Calculated properties

Q: What does r2SCAN meta-GGA give for tetragonal TiGeO4 (I41/a, no. 88)?
A: The magnetic moment per atom is 0.00 μB/atom.

Q: What does r2SCAN meta-GGA give for trigonal Co3WN5 (P3m1, no. 156)?
A: The max. atomic moment is 2.38 μB, the saturation magnetization is 0.05 T, the magnitude of the spin polarisation of the Fermi-level density of states is 6 % and the min(E_non-FM) − E_FM is -8 meV per magnetic atom.

Task: estimate the vdW-DF3-opt2 result for cubic perovskite BaMoO3.
Answer: calculated band-gap energy 0.00 eV

Q: What does r2SCAN meta-GGA give for monoclinic Sr4ON2 (C2/m, no. 12)?
A: The magnetic moment per atom is 0.00 μB/atom.

Task: estimate the r2SCAN meta-GGA result for D022 MoNi3.
Answer: ΔH_f -0.03 eV atom⁻¹

Task: estimate the r²SCAN+U+rVV10 result for triclinic Ni2Mo3Cl14 (P-1, no. 2).
Answer: ΔH_f -1.11 eV atom⁻¹

Task: estimate the r²SCAN+rVV10 result for monoclinic Ta2NiO4Se2 (C2/m, no. 12).
Answer: magnetic moment per atom 0.00 μB/atom

Q: What does PBEsol+DMFT at 600 K with a fixed double counting, paramagnetic give for cubic Mn2TiGe (Fm-3m, no. 225) (double counting: fixed, bands: pbesol, kelvin: 600)?
A: The gap in the paramagnetic DMFT spectral function is 0.0 eV, the m*/m_DFT from DMFT is 2.70, the DMFT Sommerfeld coefficient per mole of formula units is 35.6 mJ/(mol K²), the maximum single-axis long-lived local moment of the paramagnetic phase from DMFT is 1.40 μB and the largest DMFT instantaneous on-site magnetic moment (z component) is 2.40 μB.

Task: estimate the r2SCAN meta-GGA result for trigonal Y6O8(O2) (P-3m1, no. 164).
Answer: magnetic moment per atom 0.00 μB/atom

Q: What does DFT (PBEsol) give for tetragonal MoFe3Al6Si2 (111) (P4/nmm, no. 129)?
A: The surface energy γ is 2.00 J m⁻².

Q: What does r2SCAN meta-GGA give for cubic ordered CsGe0.5Si0.5 (P23, no. 195)?
A: The mean atomic volume is 40.1 Å³/atom.

Q: What does r2SCAN meta-GGA give for monoclinic ordered In0.25Al0.75N (31-3) (Cm, no. 8)?
A: The surface energy γ is 1.98 J m⁻².

Q: What does r2SCAN meta-GGA give for monoclinic SrLaCrRuO6 (P21, no. 4)?
A: The incompressibility is 185 GPa.

Q: What does r2SCAN meta-GGA give for hexagonal Sr2SnWO6 (P-62c, no. 190)?
A: The max. atomic moment is 0.38 μB, the saturation magnetization is 0.00 T and the min(E_non-FM) − E_FM is -6 meV per magnetic atom.

Q: What does r2SCAN meta-GGA give for triclinic CaNb2S6 (P-1, no. 2)?
A: The calculated direct gap E_g^dir is 0.18 eV.

Q: What does r2SCAN meta-GGA give for rhombohedral Zn2ZrO4 (R-3m, no. 166)?
A: The crystal density is 5.87 g/cm3, the energy relative to competing phases is 156 meV per atom and the cohesive energy is 5.24 eV atom⁻¹.